beta-Si3N4 (space group P63/m, no. 176), Mn substituting for Si (MnSi), charge -2, spin 5/2, about Cs symmetry by r2SCAN on HSE06 geometries -> net spin on all the Mn atoms 4.38 electrons, net spin on all the N atoms 0.46 electrons, net spin on all the Si atoms 0.16 electrons
diamond cubic Si (space group Fd-3m), interstitial Mn, charge +1, spin 2, about C3v symmetry by DD-PBE0 on HSE06 geometries -> net spin on all the Mn atoms 3.43 electrons, net spin on all the Si atoms 0.57 electrons